Simulation summary

RhZn2BiO5 [Cm] was studied in r²SCAN+rVV10, where its average volume per atom equals 12.0 Å^3/atom.
Rb7Li5Cd3Mn2Fe2Se14 [Cm] was studied in hybrid DFT (HSE06), where its calculated smallest direct gap equals 1.87 eV.
Within r²SCAN+U+rVV10, LiFe3O2Cl6 [P-3m1] is found to have a maximum magnetic moment on an individual atom of 3.89 Bohr magnetons, a saturation magnetization of 0.00 T and a lowest energy among non-FM spin configurations, referenced to FM of -32 meV per magnetic atom.
MoFeLaSrO6 [P2_1] was studied in r²SCAN+U, where its ΔEf equals -2.73 eV atom⁻¹.
AlGe2N3 [Pca2_1] was studied in DFT (r2SCAN), where its crystal density equals 4.71 g/cm³ and its cohesive energy Ec equals 4.83 eV atom⁻¹.
Within r²SCAN+U, NiLu2O5 [Cmcm] is found to have an average volume per atom of 12.4 Å^3/atom.
delta-yttrium(II) hydride [Fm-3m] (compare: elements) was studied in DFT (LDA), where its LDA-calculated energy gap equals 0.00 eV.
Within DFT (r2SCAN), Pa2AlC2 [P4/nmm] is found to have a shear modulus μ of 73 GPa and a Young's modulus of 191 GPa.
La4Y2O9 [C2/m] was studied in r²SCANh, where its calculated smallest direct gap equals 4.97 eV, its calculated band gap including spin-orbit coupling equals 4.73 eV, its crystal density equals 6.13 g/cm³ and its energy above the lowest-energy combination of other phases equals 20 meV per atom.
Within DFT (PBEsol), CoTi4C4 [P4/nmm] (remark: the magnetic order is undecided) is found to have a magnetic moment per atom of 0.16 Bohr magnetons per atom.
The (101) surface of K2AgMg4Ga4NOF24 [Pm] was studied in DFT (r2SCAN) (remark: perhaps lowered by a distortion), where its E_surf equals 0.71 J m⁻².
Within DFT (r2SCAN), CuPdC [P6_3/mmc] is found to have a calculated Eg of 0.00 eV.
Ni2CoTiSb4 [P4/mmm] was studied in r²SCAN+rVV10, where its average volume per atom equals 20.9 Å^3/atom.
Within HSE06+D3, In2Tl4Se5 [Pna2_1] is found to have a magnetic moment per atom of 0.00 Bohr magnetons per atom.
Within r²SCAN+rVV10, boron subarsenide [Cmce] is found to have an average volume per atom of 9.7 Å^3/atom.
OsScPb2O6 [C2/m] was studied in DFT (r2SCAN), where its lowest energy among non-FM spin configurations, referenced to FM equals -88 meV per magnetic atom.
Within r²SCAN+rVV10, Mn2Au2Te [Cmcm] is found to have a crystal density of 9.73 g/cm³, an energy above the lowest-energy combination of other phases of 229 meV per atom, a cohesive energy Ec of 3.59 eV atom⁻¹ and a DOS at EF of 0.26 per eV per atom.
Within r²SCAN+rVV10, Bi2IrO5 [C2/c] is found to have a ΔEf of -1.14 eV atom⁻¹.
Within DFT (r2SCAN), the AlMn6NbC2 (110) surface [Fm-3m] is found to have an E_surf of 2.17 J m⁻².
Within DFT (r2SCAN), In6Nb3Si [P2/m] is found to have a ΔEf of -0.15 eV atom⁻¹.
Within r²SCAN+U, TiScMnO5 [Pbam] is found to have a ΔEf of -3.04 eV atom⁻¹.
Within r²SCAN+rVV10, Bi3O4 [P-1] is found to have a crystal density of 9.46 g/cm³, an energy above the lowest-energy combination of other phases of 29 meV per atom, a cohesive energy Ec of 3.97 eV atom⁻¹ and a DOS at EF of 0.00 per eV per atom.
Mo3V5Zr4 [P-6m2] was studied in DFT (r2SCAN), where its ΔEf equals -0.04 eV atom⁻¹.
Within DFT (r2SCAN), the Co3TcV2Si2 (111) surface [Pn-3m] is found to have an E_surf of 2.82 J m⁻².
the SnGaSb (11-20) surface [P6_3mc] was studied in r²SCAN+rVV10, where its E_surf equals 0.66 J m⁻².
Within DFT (r2SCAN), In4Ca2Ba4NOF25 [Pm] is found to have a calculated smallest direct gap of 1.91 eV.
Within r²SCAN+rVV10, Fe2SeS2 [Cc] is found to have a magnetic moment per atom of 0.00 Bohr magnetons per atom.
Within DFT (r2SCAN), MoZnN2 [P6_3mc] is found to have a crystal density of 7.52 g/cm³, an energy above the lowest-energy combination of other phases of 15 meV per atom and a cohesive energy Ec of 4.59 eV atom⁻¹.
ZrFeF7 [P4_2/n] was studied in r²SCAN+U+rVV10, where its crystal density equals 4.20 g/cm³ and its energy above the lowest-energy combination of other phases equals 44 meV per atom.
Within DFT (r2SCAN), RhAl2O5 [Pnnm] is found to have an average volume per atom of 11.8 Å^3/atom.
the Sc2TlK3S6 (021) surface [C2/m] was studied in DFT (r2SCAN), where its E_surf equals 0.42 J m⁻².
Within r²SCAN+U, copper monoxide [Pbam] is found to have a bulk modulus of 154 GPa.